We ran ωB97X-D3(BJ) on gaseous Cr(PF3)2 (name: bis(trifluorophosphine)chromium) and found that its Cr–P interatomic distance (central atom to ligand) is 2.259 angstrom and its θ_P-Cr-P is 90 deg.